Zr2GaSe4 (#10) by MS1 => near-Fermi-level density of states (DOS, window half-width ≈ 0.4 eV) 0.326 states/eV per atom
Mg14CuAl (P-6m2), neutral Mg vacancy (next to 2 Al and 10 Mg), 48-atom cell by DFT (PBEsol) => near-Fermi-level density of states (DOS, window half-width ≈ 0.4 eV) 0.371 states/eV per atom
MnPt4Pd3 (#139), neutral Pt on the Mn site (Pt_Mn), 32-atom supercell by HISS => near-Fermi-level density of states (DOS, window half-width ≈ 0.4 eV) 0.474 states/eV per atom, spin polarisation in the vicinity of the Fermi level -44.93 %, largest local magnetic moment (spin contribution) 4.439 μB
alpha-Ta2C (P-3m1), Cl substituting for C, 11.1% Cl by hybrid DFT (HSE06) => near-Fermi-level density of states (DOS, window half-width ≈ 0.4 eV) 0.309 states/eV per atom
SnGe5Si8 (#160) by DFT (PBEsol) => near-Fermi-level density of states (DOS, window half-width ≈ 0.4 eV) 0.108 states/eV per atom
Ca3Ag2Al7 (R-3m) by AM05 => near-Fermi-level density of states (DOS, window half-width ≈ 0.4 eV) 0.396 states/eV per atom
Hf3Ta2S5Se5 (P3m1), neutral Ta vacancy (site 1 of 2), 45-atom cell by r2SCAN+D3(BJ) => near-Fermi-level density of states (DOS, window half-width ≈ 0.4 eV) 0.220 states/eV per atom
Sc2Ag3 (#139), neutral Sc vacancy (V_Sc), 25-atom supercell by r2SCAN+D3(BJ)-ATM+SOC => near-Fermi-level density of states (DOS, window half-width ≈ 0.4 eV) 0.632 states/eV per atom
Ca3Ni4Si4N3 (I4/mmm) by DFT (r2SCAN) => near-Fermi-level density of states (DOS, window half-width ≈ 0.4 eV) 0.257 states/eV per atom
Ca4Pd2N (I4/mmm), F substituting for N, 1 in 5 by HSE12s => near-Fermi-level density of states (DOS, window half-width ≈ 0.4 eV) 0.401 states/eV per atom
SrPd2In (R-3m) by BEEF-vdW => near-Fermi-level density of states (DOS, window half-width ≈ 0.4 eV) 0.480 states/eV per atom
Mg3YPd4 (#123), neutral Mg vacancy (V_Mg) (site 3 of 3), 32-atom supercell by DFT (r2SCAN) => near-Fermi-level density of states (DOS, window half-width ≈ 0.4 eV) 0.389 states/eV per atom